Computed values

AgLa2Mg4Pt (Amm2, no. 38), (010) facet, 11.0 Å film; r²SCAN; work function 3.21 eV
YRuSi (P4/nmm), (100) surface, 14.6 Å film; HISS; work function 3.70 eV
HfCu2 (P6/mmm), (10-11) surface, 11.2 Å film; HLE17; work function 4.48 eV
Y2Ge5 (Pmmn), (100) surface, 5.8 Å film; HSE; work function 3.87 eV